Calculated properties

aqueous cleavage of the Si-O bond of Si(C(CH3)3)(CH3)2-OSiH3 (a cluster model of a silylated oxide or low-k film) by HF with H3O⁺, 3 further explicit waters, etchant at 1 mol/L, its parts already together, direct path with no adduct by PBE0-D3(BJ)/SMD//B3LYP-D4 (remark: this method missed its lab check) => complexation free energy at 25 °C (reactant complex minus separated reactants) 18.6 kJ mol⁻¹, Gibbs free energy of the transition state (Si–F formation, Si–O cleavage, 3 H transfers) relative to the separated reactants at 25 °C 111.6 kJ mol⁻¹, ΔG of the product complex vs. separated reactants (25 °C) 10.8 kJ mol⁻¹
Ag on Ru's site in amorphous Ru50Ti50, mean over sites by PBEsol on r2SCAN geometries (remark: not checked against measurements; a learned potential made the glass; only 2 sites gave a value; sites were chosen for an easy hop of the host's atom) => barrier to jump into a neighbouring Ru vacancy 0.36 eV
adsorbed Co(CH2CHCH2)(CO)3 reacting with adsorbed H to give adsorbed Co(CO)3 plus adsorbed CH3CHCH2 on the Si-terminated (111) surface of CoSi2 precovered with 8.1 H per nm², 1.49 nm² cell by r2SCAN+rVV10//rev-vdW-DF2 (remark: the same calculation in rev-vdW-DF2 missed its lab check on clean surfaces' barriers; the layer has a lower arrangement that the search missed; the barrier may be far too high, as the path may not begin at the reactant's lowest pose; only an estimate, as no saddle converged) => activation energy relative to the separately adsorbed reactants 1.70 eV
TaB2 (P6/mmm, #191), interstitial Be atom by RPBE on r2SCAN geometries (remark: not checked against measurements; it pushes an atom of B off its site) => heat of solution of Be from bulk beryllium 4.53 eV
the reaction Hf(NH3)Cp2Cl2* → Hf(NH2)Cp2Cl2* + H* on Hf/N-terminated HfN(100) by harmonic transition-state theory on r2SCAN+rVV10//rev-vdW-DF2 (remark: the same calculation in rev-vdW-DF2 missed its lab check on barriers; the barrier may be far too high, as the path may not begin at the reactant's lowest pose; only an estimate, as no saddle converged) => log10 of the forward rate constant in s⁻¹ at 200 °C 8.1, log10 of the forward rate constant in s⁻¹ at 300 °C 9.0, log10 of the forward rate constant in s⁻¹ at 400 °C 9.5
AlAs (F-43m, #216), As primary knock-on atom (PKA), bonded to 4 Al, 144-atom cell at 0 K, kicked along [0.17 -1 0.01], 48° from pointing at a bonded neighbour, on a line that passes 1.6 Å from the Al atom 4.4 Å ahead, one trajectory after a recoil of 17.2 eV by r2SCAN molecular dynamics => PKA kinetic energy at t = 677.84 fs 0.24 eV
bare (101) surface of anatase TiO2, F atom (bonded to Si; one of 2 alike) of intact adsorbed SiF4, coverage 0.86 per nm² by HSE06 ΔSCF on r2SCAN+rVV10 geometries (remark: its lab check passed, but had no case like this; at best metastable, as a reacted form is lower) => F 1s binding energy (referenced to the vacuum level of the adsorbate-free surface, calibrated to one measured line) 691.54 eV
entrance-channel complex of the gas-phase AlF3 + HBr → AlBrF2 + HF protolysis, singlet by ωB97X-D3(BJ) => H–F separation for the bond created by the reaction 2.67 angstrom, Mayer bond order of the H–F bond formed in the reaction 0.00
P6₃mc phase of GaN with 1.39% of its nitrogen atoms replaced by tin (6.1×10²⁰ cm⁻³), periodic array of neutral dopants, at the undoped r2SCAN lattice, no spin-orbit coupling by TASK on r2SCAN geometries (remark: not checked against measurements) => computed doping-induced band gap change between the host-like band edges 0.090 eV
Zr(CH3)2(ads) → Zr(CH2)(CH3)(ads) + H(ads) on clean Si-terminated ZrSi2(021), axes c < a < b by rev-vdW-DF2 (remark: this method puts whole depositions too far uphill) => ΔE_rxn (species adsorbed separately) -0.71 eV
hydroxylated m-HfO2(-111) with 2.3 terminal and 2.3 bridging OH groups per nm², band of the antisymmetric Si-Cl stretch of Cl bonded to Hf and Si (mixed with the antisymmetric Hf-O stretch of O bonded to three Hf and Si; antisymmetric Hf-O stretch of OH bonded to two Hf; one mode per cell) at the reacting site after the step O-H* + SiCl4 → O-SiCl3* + HCl, 1.3 nm² cell by r2SCAN+rVV10 (remark: the product may have lower forms) => mean bond length ⟨r⟩ of the stretching bonds 2.177 angstrom, Cartesian interatomic force constant along the bond 6.0 eV/Å²
shorted thin-film capacitor of wurtzite-structured ZnO(0001) with Ti-terminated TiC(111) as top and bottom electrodes, 8 cation planes thick, rock-salt TiC strained to fit the film, single domain by PBEsol on r2SCAN+rVV10 geometries (remark: not checked against measurements; the electrode is strained by up to 5.7%; an interface reacted; sensitive to the k-mesh; a band edge is near the Fermi level in r2SCAN+rVV10, so carriers may spill into the film) => out-of-plane electric field in the film (negative when opposite to the polarization) 7.7 MV/cm